Fe2 Sc3 Si3 (Cmcm) by PBE -> V/N 16 A^3/atom
Ti3Sb (Pm-3m) by r2SCAN -> net spin moment 0.0 Bohr magnetons per atom
Cr1 F6 Mg1 Rb2 (Cmmm) by r2SCAN+U -> E_compound − E_competing phases 30 meV per atom
Co1 V5 Zr3 (Imma) by r2SCAN -> V/N 16 A^3/atom
Cs2MnVF6 (Pmma) by r2SCAN+U -> crystal density 4.30 g/cm3, E_compound − E_competing phases 50 meV per atom
Ca1 F6 Mn2 (P-3m1) by r2SCAN+U -> crystal density 4.01 g/cm3, E_compound − E_competing phases 27 meV per atom
CrMoCl6 (R3) by r2SCAN+U -> crystal density 3.22 g/cm3, E_compound − E_competing phases 64 meV per atom
Br6 In2 Zr1 (P4/mnc) by r2SCAN+rVV10 -> energy required to release solid Br 1.60 eV/atom, first-stage gravimetric bromine release capacity 30.0 %
Be2 O4 Ti1 (R-3) by r2SCAN -> modulus of rigidity (G) 62 GPa, Young's modulus of elasticity 164 GPa
Mn1 Pd3 (P6₃/mmc) by PBE -> crystal density 10.27 g/cm3, E_compound − E_competing phases 24 meV per atom, energy of cohesion 3.95 eV/atom, electronic DOS g(E_F) 1.08 per eV per atom
B1 H4 K1 O4 (I-4) by r2SCAN+rVV10 -> V/N 10 A^3/atom
Fe5 Mg5 Ni2 O7 (P4/mmm) by r2SCAN -> V/N 10 A^3/atom
B1 Mn3 (P6₃22) by r2SCAN -> crystal density 5.88 g/cm3, E_compound − E_competing phases 257 meV per atom, energy of cohesion 3.95 eV/atom, electronic DOS g(E_F) 0.58 per eV per atom
Al1 La1 Pt2 (Pnma) by r2SCAN -> theoretical band gap E_g 0.0 eV
Ni3BP (Pnma) by r2SCAN -> ΔE_f -0.2 eV/atom
Fe8 N7 (R-3m) by r2SCAN -> ΔE_f 0.0 eV/atom
Br1 N1 Si1 (Pca2₁) by r2SCAN+D4 -> V/N 19 A^3/atom
AgF3 (R-3c) by r2SCAN -> maximum magnetic moment on an individual atom 0.62 μB, magnetic polarization J 0.00 T, ferromagnetic stabilization energy relative to the lowest competing magnetic order -38 meV per magnetic atom
Cl3 Cr1 Tl1 (Pnma) by r2SCAN+rVV10 -> V/N 24 A^3/atom
Cu1 F3 Sn1 (R3m) by rev-vdW-DF2 -> net spin moment 0.0 Bohr magnetons per atom
marshite (cuprous iodide) by HSE06+D3 -> net spin moment 0.0 Bohr magnetons per atom
Ga2 Ni1 Zn2 (Fmmm) by r2SCAN -> ΔE_f -0.1 eV/atom
Li2HgCl4 (I-4) by HSEsol -> theoretical direct band gap 4.41 eV, crystal density 3.44 g/cm3, E_compound − E_competing phases 33 meV per atom
BaSbCl (Pnma) by PBE -> ΔE_f -1.7 eV/atom